Computed values

| compound | space group | theory | result |
|---|---|---|---|
| Pb5Se4Te | R3m | PBEsol | elastic tensor component C44 11.77 GPa |
| In2GeS | I-42d | PBEsol | elastic tensor component C44 28.72 GPa; maximum phonon frequency at Γ (simulation cell) 241.5 cm^-1; Poisson's ratio (Hill) 0.316; speed of sound (longitudinal, polycrystalline) 3.925 km s⁻¹; aggregate shear-wave velocity VS 2.034 km s⁻¹; elastic Debye temperature θD 224.7 K |
| K2CaCdBi2 | P-4m2 | PET-OMat-S (machine-learned potential) | elastic tensor component C44 8.05 GPa; Poisson's ratio (Hill) 0.255; speed of sound (longitudinal, polycrystalline) 2.543 km s⁻¹; aggregate shear-wave velocity VS 1.459 km s⁻¹; elastic Debye temperature θD 144.1 K |
| ScTi2N3 | P-3m1 | PET-MAD-S 1.6 (machine-learned potential) | elastic tensor component C44 192.1 GPa; Poisson's ratio (Hill) 0.215; speed of sound (longitudinal, polycrystalline) 9.657 km s⁻¹; aggregate shear-wave velocity VS 5.820 km s⁻¹; elastic Debye temperature θD 887.4 K |
| RbAgS | P-6m2 | MACE-MPA-0 (machine-learned potential) | elastic tensor component C44 13.64 GPa; Poisson's ratio (Hill) 0.276; speed of sound (longitudinal, polycrystalline) 3.509 km s⁻¹; aggregate shear-wave velocity VS 1.951 km s⁻¹; elastic Debye temperature θD 212.7 K |
| In4Al3Sb4As3 | R3m | MACE-MPA-0 (machine-learned potential) | elastic tensor component C44 16.34 GPa; Poisson's ratio (Hill) 0.316; Vickers hardness HV from an empirical formula 2.934 GPa; speed of sound (longitudinal, polycrystalline) 3.842 km s⁻¹; aggregate shear-wave velocity VS 1.993 km s⁻¹; elastic Debye temperature θD 212.9 K |
| RuPdSi | F-43m | SOGGA | elastic tensor component C44 44.15 GPa; Poisson's ratio (Hill) 0.356; speed of sound (longitudinal, polycrystalline) 5.910 km s⁻¹; aggregate shear-wave velocity VS 2.791 km s⁻¹; elastic Debye temperature θD 383.5 K |
| NiGaP | F-43m | LDA | elastic tensor component C44 44.47 GPa; Poisson's ratio (Hill) 0.396; speed of sound (longitudinal, polycrystalline) 5.508 km s⁻¹; aggregate shear-wave velocity VS 2.289 km s⁻¹; elastic Debye temperature θD 323.8 K |